Q: What does PBEsol give for CGeSi6 in P3m1 (+1.5% (0001) biaxial strain)?
A: The electronic density of states near the Fermi level (within about 0.2 eV) is 0.105 states/eV per atom, the E_strained − E_unstrained is 5.059 meV per atom and the direction-averaged in-plane stress σ_ip (positive for tension) is 2.976 GPa.

Q: What does vdW-DF-cx give for HfMg2O4 in Fd-3m (at 12 GPa)?
A: The calculated band gap is 4.80 eV.

Task: estimate the PET-OMAD-S (machine-learned potential) result for C4Mo3N2Ti3 in P4mm.
Answer: shear modulus (VRH average) 140.9 GPa, polycrystalline Young's modulus (Hill) 362.0 GPa, elastic modulus C11 465.4 GPa, elastic modulus C12 245.6 GPa, elastic modulus C13 138.8 GPa and elastic modulus C33 550.1 GPa

Q: What does PBEsol give for NaO4Se in P-1?
A: The conduction-band effective mass is 0.95 m0.

Task: estimate the HSE06+D3(BJ) result for S2Se4Sn3 in Cm (+1.5% (001) biaxial strain).
Answer: calculated lowest direct band-gap energy E_dir 1.520 eV

Q: What does SevenNet-0 (machine-learned potential) give for NbRh2 in P6_3/mmc?
A: The softest optical mode frequency at q = 0 (negative if unstable) is 43.83 cm^-1.

Q: What does r2SCAN give for TeZn in P6_422 (shear strain of +4.5% between the [0001] and [1-100] directions)?
A: The softest optical mode frequency at q = 0 (negative if unstable) is 51.45 cm^-1.

Task: estimate the r2SCAN result for F6KTa in Fm-3m (using the RbTaF6 cell parameters) (remark: doubtful: two programs disagree under PBEsol).
Answer: average nearest-neighbor distance at the 6-coordinate K site 2.807 Å

Task: estimate the r2SCAN+SOC result for BaZn2InSn in I-4m2 (on the lattice of BaAu2InSn).
Answer: electronic density of states near the Fermi level (within about 0.2 eV) 0.371 states/eV per atom

Q: What does DD-RSH-CAM give for Br4In3Tl in Cmmm?
A: The calculated lowest direct band-gap energy E_dir is 2.093 eV.

Q: What does PBEsol give for CsY2TlS4 in P-6m2?
A: The conduction-band effective mass is 0.73 m0.

Q: What does r2SCAN+D3(BJ) give for B2C8HgN8 in P-3m1?
A: The atomic volume is 16.4 A^3/atom.

Q: What does r2SCAN give for ordered Ga1.5Al0.5O3 in R-3?
A: The mean electronic dielectric constant ε_∞ is 3.729, the orientationally averaged refractive index in the long-wavelength limit is 1.931 and the extraordinary minus ordinary refractive index is -0.029.

Task: estimate the GW (G₀W₀@r2SCAN) result for ordered Mg0.25Cd0.25Hg0.25Zn0.25S in Pm.
Answer: calculated band gap 2.48 eV

Task: estimate the r2SCAN result for titanite-type AlCaO5Ta.
Answer: total (electronic + ionic) dielectric constant 27.2

Q: What does AM05 give for AgGaTi in P4/nmm?
A: The calculated band gap is 0.00 eV.

Task: estimate the r2SCAN result for CaO3 in Aea2.
Answer: softest optical mode frequency at q = 0 (negative if unstable) 86.34 cm^-1

Task: estimate the r2SCAN result for Al2Cu4HfSr in P-6m2 (using the CaHfCu4Al2 cell parameters).
Answer: average distance from each atom to its closest neighbor 2.556 Å and average nearest-neighbor distance at the 8-coordinate Sr site 2.977 Å

Q: What does r2SCAN give for BaMg3Te4 in P6_3/mmc?
A: The conduction-band effective mass is 0.36 m0.

Task: estimate the r2SCAN+SOC result for SSb2Y3 in P-3m1.
Answer: electronic density of states near the Fermi level (within about 0.2 eV) 0.278 states/eV per atom

Task: estimate the HSE06+D3(BJ) result for Hf2TaSe3Te3 in P3m1.
Answer: calculated band gap 0.00 eV

Q: What does r2SCAN give for NiMgZn5 in P4/mmm (on the lattice of NiAgZn5)?
A: The calculated band gap is 0.00 eV.

Q: What does PBEsol give for AuInS2 in R-3m (uniaxial [0001] strain of +1%)?
A: The E_strained − E_unstrained is 1.379 meV per atom and the axial stress under uniaxial loading (tensile positive) is 1.907 GPa.

Q: What does HSE06 give for Cl3NaSn in Cmc2_1 (using the NaSnBr3 cell parameters)?
A: The calculated band gap is 3.45 eV.